Calculated properties

amorphous InGaZnO4, O atom (bonded to 2 In and 1 Ga; 2.57 Å from the defect) at interstitial H (charge -1; as H on metal; nearest metals In at 1.9 Å, In at 2.0 Å, Ga at 3.2 Å, Ga at 3.3 Å and Ga at 3.4 Å) by LAK on r²SCAN geometries (remark: such values missed their lab check; a learned potential made the glass; usually not the lowest form at this charge; includes a lasting rearrangement of the glass; the sign means little, as η is near 1) → ¹⁷O quadrupole coupling C_Q (eQV_zz/h) -2.36 MHz